Calculations on Co on Ru's site at the coherent twin boundary on (10-11) in Ru (P63/mmc) with r2SCAN yield a q_Bader(Co), tighter site in the fault plane of 0.15 e, a distance from Co to its nearest atom, on the tighter site in the fault plane of 2.493 Å, a QTAIM charge of Co at a site remote from the fault of 0.19 e, a shortest interatomic distance to Co at a site far from the fault of 2.627 Å and a defect relaxation volume away from the fault, in the bulk-like region of -2.3 Å^3.
Calculations on a surface Co atom (bonded to 9 Co, and to C of the adsorbate; level with the adsorbate-free surface's top heavy atom) beside intact adsorbed PhSH on pristine Co(0001) (θ = 1.19 nm⁻²) with r2SCAN on r2SCAN+rVV10 geometries (remark: at best metastable, as a reacted form is lower) yield a Bader effective charge of cobalt in the ground state of 0.15 e, a net Bader charge of the core-ionized cobalt atom, core-hole charge included of 0.03 e, a local spin magnetic moment on Co in the ground state of 1.63 Bohr magnetons and a spin moment on the cobalt atom in the core-hole final state of 0.34 Bohr magnetons.
With r2SCAN on r2SCAN+rVV10 geometries, we obtain for a Co atom (bonded to 5 C and Co) of intact adsorbed dicobalt hexacarbonyl tert-butylacetylene on bare alpha-Al2O3 (0001) (θ = 0.73 nm⁻²) (remark: a bond of the surface opens) a Bader effective charge of cobalt in the ground state of 0.53 e, a net Bader charge of the core-ionized cobalt atom, core-hole charge included of 0.38 e and a core-hole-induced increase in the adsorbate's Bader electron count (overestimates CT) of 0.18.